HISS gives the C interstitial neighboring substitutional Pt in diamond cubic elemental silicon (overall spin moment 0 μB when the defect charge is 0, 1 μB when it is -1, metastable arrangement when it is -1) (remark: the same atoms are lower as another defect; the spin is unsure; such barriers missed their lab check, and real ones can be far lower) a ΔEb for e⁻ capture (Marcus), initial charge state 0 of 0.60 eV and a nonradiative hole capture barrier in the Marcus approximation, charge state -1 before capture of 2.49 eV. DD-r²SCAN predicts that C on O's site next to interstitial Li in α-quartz SiO2 in P3221 (net spin 0 μB at charge +3 and 1 μB at charge +2) (remark: the same atoms are lower as another defect; one charge is never the lowest (negative U); the pair isn't bound at some charges; an unsure charge correction) has a trap level Et − Ev (3+/2+) of 2.91 eV and a trap depth Ec − Et (3+/2+) of 7.67 eV. r²SCAN on r²SCAN+rVV10 geometries gives the reaction Ge-Ge + H2 → Ge-H + H-Ge of one molecule with one Ge-Ge bond in amorphous GeSe (at one 2.7 Å bond picked for a low transition state, with the attacked Ge bonded to 3 Se and 1 Ge, and the leaving Ge to 2 Se and 2 Ge at angles of 101°, 113° and 127° to the bond) (remark: not checked against measurements; a learned potential made the glass; other bonds change too) a ΔE(free molecule + empty glass → pre-reaction complex) of 0.54 eV. r²SCAN ΔSCF on r²SCAN+rVV10 geometries predicts that a C atom (in C5H4; bonded to H and 2 C, and to Mo of the surface; one of 2 alike) of the adsorbed product of the step C5H5* → C5H4* + H* (earlier: Cp is adsorbed alone) on bare Mo(110) (coverage 0.89 per nm²) (remark: not checked against measurements; the product may have lower forms) has a core-level C 1s binding-energy shift (relative to C bonded to H and 2 C in gaseous CpH, C-C 1.35 to 1.46 Å, after adding the adsorbate-free surface's work function) of -1.04 eV, an initial-state part of the C 1s shift (relative to C bonded to H and 2 C in gaseous CpH, C-C 1.35 to 1.46 Å, after adding the adsorbate-free surface's work function) of 2.02 eV and a final-state (screening) part of the C 1s shift (relative to C bonded to H and 2 C in gaseous CpH, C-C 1.35 to 1.46 Å, after adding the adsorbate-free surface's work function) of -3.06 eV. LAK on r²SCAN geometries predicts that a Zn atom (bonded to 4 O; to 5 O without the defect; 2.40 Å from the defect) at an O vacancy (charge +2; the missing O was bonded to 1 In and 3 Zn; nearest metals Zn at 1.9 Å, Zn at 2.4 Å, Zn at 2.4 Å, In at 2.6 Å and Zn at 3.1 Å) in amorphous InGaZnO_x (In/Ga/Zn molar ratio 2/1/2) (remark: such values missed their lab check; a learned potential made the glass) has a ⁶⁷Zn quadrupole coupling C_Q (eQV_zz/h) of -18.8 MHz. transition-state theory on r²SCAN+rVV10 with RPBE's prefactor predicts that a single Ag adatom on Ni(111) under 1.5% of biaxial compression (remark: not checked against measurements; only a scale, as the barrier is under 3 kT) has a per-path rate constant for hopping in the lowest-barrier direction at 25 °C of 1.5e+11 s⁻¹, a per-path rate constant for hopping in the lowest-barrier direction at 100 °C of 2.2e+11 s⁻¹, a per-path rate constant for hopping in the lowest-barrier direction at 250 °C of 3.4e+11 s⁻¹ and a per-path rate constant for hopping in the lowest-barrier direction at 400 °C of 4.3e+11 s⁻¹. rev-vdW-DF2 predicts that the W adatom on freestanding monolayer 2H-WS2 under 4% biaxial tensile strain (remark: the adatom has sunk in, nearly as a split interstitial; the same atoms are lower as another defect; not checked against measurements) has a binding energy of the free neutral atom to the sheet (positive if bound) of 3.61 eV. HSE06 predicts that V_Ga near the interface of SiO2 on polar Al0.25Ga0.75N surfaces (5.8 Å into the Al0.25Ga0.75N from interface 1, the metal face, (0001), of Al0.25Ga0.75N against SiO2, site bonded to 4 N) (remark: one site in one model; a metastable level; a broken-symmetry spin state; this method missed its lab check) has an Et − Ev (+1/0), Al0.25Ga0.75N of 0.89 eV, a thermodynamic transition level (+1/0), energy below the conduction band edge of Al0.25Ga0.75N of 2.83 eV, a +1/0 trap level above the valence band edge of amorphous SiO2 of 1.78 eV and a (+1/0) charge transition level below the CBM of amorphous SiO2 of 5.69 eV. optB88-vdW//rev-vdW-DF2 predicts that CCHC on the (211) surface of iridium precovered with 5.5 oxygen atoms per nm² (A = 1.09 nm²) (remark: the same calculation in rev-vdW-DF2 missed its lab check on clean surfaces) has a formation energy relative to CH4(g) and H2(g) of 4.12 eV and an adsorption energy penalty vs. the clean surface (positive = weaker binding) of 0.75 eV. LDA on r²SCAN+rVV10 geometries gives a free-standing (-111) film of 6 cation layers cut from monoclinic (P21/c) HfO2 (with 2 H2O taken up on each face, doped with 1 Al for Hf and 1 interstitial H per 44 Å² cell, dopants in the second cation layer) (remark: not checked against measurements) an Al dopant formation energy with α-Al2O3 and H2O as sources and monoclinic HfO2 as sink of 0.748 eV per Al. rev-vdW-DF2 predicts that H2O(ads) → OH(ads) + H(ads) on Me-amd-precovered (3.1 nm⁻²) Ru(0001) (1.59 nm² cell, Me-amd: N,N'-dimethylacetamidinate) (remark: this method missed its lab check on clean surfaces' barriers; the clean surface's cell may differ in width) has a ΔEa,app (covered − clean), with gas-phase reference states of -0.21 eV. HSE06 on r²SCAN geometries gives an O atom (bonded to 4 In; 3.91 Å from the defect) at interstitial H (charge +1; as a hydroxyl; nearest metals In at 2.4 Å, In at 2.4 Å, In at 2.5 Å, In at 2.7 Å and In at 3.5 Å) in amorphous In2O3 (remark: such values missed their lab check; a learned potential made the glass; the structure isn't a minimum in HSE06) a ¹⁷O NMR quadrupolar coupling parameter C_Q of -1.59 MHz. r²SCAN+rVV10 predicts that a lone Mg adatom at a square-microfaceted A step on Co(0001) (remark: this method missed its lab check on barriers) has an edge-diffusion activation barrier at the lower step edge (hop mechanism) of 0.050 eV, a step-edge crossing barrier for a downward hop, referenced to the adatom at the upper edge of 0.698 eV and a descent saddle-point energy for the exchange mechanism, relative to the upper-edge adsorption site of 0.766 eV. HSE06-D3(BJ)//r²SCAN+rVV10 predicts that the etch reaction GaF3(s) + 2 HBr(g) → GaFBr2(g) + 2 HF(g) of bulk GaF3 in R-3c (remark: only r2SCAN+rVV10 has a lab check's verdict) has an overall reaction energy, normalized per atom removed of 1.30 eV. B3LYP-D4/C-PCM predicts that the first transition state in the aqueous cleavage of the Ti-O bond of Ti(OH)F2-OTi(OH)3 (a cluster model of TiO2) by HCl (3 further explicit waters, etchant at 1 mol/L, its parts already together, a path on which the metal first binds the new group; at this point: Ti-Cl forms) (remark: the vibrations don't confirm a saddle) has an internuclear distance of the scissile Ti–O bond to the leaving group of 2.046 Å, an imaginary-mode frequency νi (magnitude) of 21 cm⁻¹, an incipient Ti–Cl bond length of 3.339 Å and an angle between the incoming and leaving groups at the reaction center of 62 degrees. PBEsol at r²SCAN's lattice predicts that the H interstitial neighboring the H interstitial in ZnTe (zinc telluride) in #216 (charge 0, nearly D2d symmetry, local vibrational mode: the highest of 4, mainly a stretch of H-H) has a harmonic vibrational frequency (64-site supercell, single k-point) of 3933 cm⁻¹. r²SCAN+rVV10 gives the reaction F* + H* → HF(g) (recombinative desorption) at facing atoms of two dimer rows (Ge-F and Ge-H) on otherwise H-covered Si(001)-2×1 (2.36 nm² cell) a zero-point correction to the activation barrier of -0.11 eV. transition-state theory on HSE06-D3(BJ)//r²SCAN+rVV10 predicts that the etch step (*Ge)2(*GeH)Ge• + COF2(g) → (*Ge)2(*GeH)GeF + COF(g) (the dangling bond taking F from COF2) on H/Ge(100)-(2×1) with H-Ge-Ge-H dimers (in-plane cell area of 1.28 nm²) (remark: this method missed its lab check on barriers; semilocal DFT tends to lower or remove radicals' barriers) has a log10(r/s⁻¹) for barrier crossing per vacant site from the gas at 1 Torr and 25 °C of -18.4, a log10(r/s⁻¹) for barrier crossing per vacant site from the gas at 1 Torr and 250 °C of -9.3, a log10(r/s⁻¹) for barrier crossing per vacant site from the gas at 1 Torr and 600 °C of -4.2, a log10 of the forward rate constant (s⁻¹) at 25 °C, starting from the adsorbed reactant of -11.4 and a log10 of the forward rate constant (s⁻¹) at 250 °C, starting from the adsorbed reactant of -1.1. r2SCAN gives B substituting for Si at the coincidence interface of C54 TiSi2(001) with N-terminated wurtzite AlN(000-1) (one solute atom per 0.79 nm², matched at 4:9 surface cells, rotated by 0.1°, AlN strained by 2.5% and 1.9%, with a the shortest axis and c the longest) (remark: not checked against measurements; an idealized interface, with no sites tried inside the AlN; a lower, rearranged form isn't counted; the conductor would break within itself first; the fracture surfaces are metastable) a ΔEFS of a substitutional solute, bulk TiSi2 site to TiSi2 fracture surface (negative if bound) of -1.32 eV. ωB97M-V with measured sublimation enthalpies and rev-vdW-DF2's formation energy of the solid predicts that the reaction Ti(N(CH3)2)3Cp(g) + SiH3CH3(g) → TiSi(s) + 3 CH3NCH2(g) + 5/2 C2H4(g) + CH4(g) (remark: this method missed its lab check) has a reaction enthalpy at 298 K of 2.86 eV. PBE0-D3(BJ)//ωB97X-D3(BJ) predicts that RuF5 + BCl3 → RuClF4 + BCl2F (gas-phase ligand exchange) (remark: not checked against measurements) has a ΔH of reaction at 298 K of -121.4 kJ mol⁻¹. r²SCAN+rVV10 gives the reaction Na-O + NH3 → Na-NH2 + H-O of one molecule with one Na-O bond in amorphous Na2Si2O5 (at one 2.2 Å bond picked for a low transition state and for a low product, with the attacked Na bonded to 3 O, and the leaving O to 1 Si and 2 Na at angles of 87° and 145° to the bond) (remark: barely checked against measurements; a learned potential made the glass; other bonds change too; probably about 0.2 eV too low, to judge by coupled cluster on molecules; the search is unsure in glasses with a metal; includes a lasting rearrangement of the glass) an energy of the transition state with respect to the separated reactants (free molecule and glass) of 0.32 eV. ωB97M-V/SMD//B3LYP-D4 predicts that the aqueous cleavage of the Si-C bond of Si(OH)2-CH2 in the ring Si(OH)2CH2(SiH2CH2)2 (a cluster model of SiC or SiCO) by HF (dissociative (D) path, alternative to the lowest located, +3 explicit H2O, 1 M etchant) (remark: this method missed its lab check) has an effective activation Gibbs energy at 25 °C (maximum rise above the lowest preceding minimum, reactants included) of 184.4 kJ mol⁻¹. r2SCAN predicts that interstitial S (S_i) diffusion in rutile germanium(IV) oxide in #136 (path: the lowest for long-range travel along one line, charge +2) (remark: a rival form or path lies close; not checked against measurements) has a minimum eigenvalue of ΔPij = Pij(saddle) − ⟨Pij(ground state)⟩, averaged over orientations, P being the elastic dipole tensor (positive for expansion) of -19.1 eV, an intermediate principal component of the activation elastic dipole, saddle point minus orientation-averaged ground state (positive if it expands the crystal) of -6.9 eV and a largest principal value of the saddle-point elastic dipole tensor relative to the orientationally averaged ground-state dipole tensor (positive for lattice expansion) of 20.6 eV.